Simulation summary

When SmTh3N4 in Pm-3m is calculated with r²SCAN, with independent particles, the extinction coefficient κ of the film at a wavelength of 365 nm is 0.57 and the 365 nm refractive index (RI) of the film is 2.30. When Cs2AgInCl6 double perovskite in Fm-3m is calculated with HSE06, on the structure from r²SCAN, the HSE06 electronic dielectric constant is 3.21. We ran DFT (r2SCAN) on SmCdGa in P-62m and found that its density is 8.04 g cm⁻³, its decomposition energy (negative if stable) is -14 meV/atom and its density of states at the Fermi energy is 0.12 per eV per atom. When Bi17W3O34 in P1 is calculated with r²SCAN+U (remark: the magnetic order is undecided), the maximum magnetic moment on an individual atom is 0.35 μ_B, the magnetization is 0.01 T and the energetic preference for ferromagnetism over the lowest-lying alternative ordering is 0.0 meV per magnetic atom. When GaAl2P3 in P3m1 is calculated with hybrid DFT (HSE06), the calculated E_g (direct) is 3.00 eV. When Sc3Pd4 in R-3 is calculated with DFT (r2SCAN), the density is 7.63 g cm⁻³, the decomposition energy (negative if stable) is -5 meV/atom, the cohesive energy is 4.99 eV/atom and the density of states at the Fermi energy is 0.48 per eV per atom. We ran DFT (r2SCAN) on Nb3AlC2 in P6_3/mmc and found that its E_f is -0.64 eV/atom. When Ta7Mo5 in Cmmm is calculated with DFT (r2SCAN), the density is 14.29 g cm⁻³, the decomposition energy (negative if stable) is 59 meV/atom, the cohesive energy is 7.11 eV/atom and the density of states at the Fermi energy is 0.77 per eV per atom.